Calculated properties

diamond cubic Si (Fd-3m), interstitial H, charge 0, spin 1/2, about D3d symmetry, nucleus: Si with 4 Si at 2.34 to 2.36 Å, 3.55 Å from the atom with the most spin, mean of 6 alike by HSE06 (remark: this charge is never the stable one; probably depends on the cell's size; rough, as it's sensitive to the k-mesh; the isotropic part lacks core polarization) => smallest-magnitude principal value of the ²⁹Si hyperfine tensor -9.23 MHz, intermediate-magnitude principal value of the ²⁹Si hyperfine tensor -10.6 MHz, largest-magnitude principal component of A(²⁹Si) -11.5 MHz